formula	case	functional	remark	principal ²⁹Si hyperfine value (smallest in size) [MHz]	principal ²⁹Si hyperfine value (middle in size) [MHz]	principal ²⁹Si hyperfine value (largest in size) [MHz]
elemental silicon-I	Au_Si–C_i pair, charge 0, spin 3/2, about Cs symmetry, nucleus: Si with 4 Si at 2.32 to 2.36 Å, 3.31 Å from the atom with the most spin, mean of 2 alike	hybrid DFT (HSE06)	a state with opposed spins is lower; the ground state is unsure; the isotropic part lacks core polarization	-18.8	-19.1	-25.2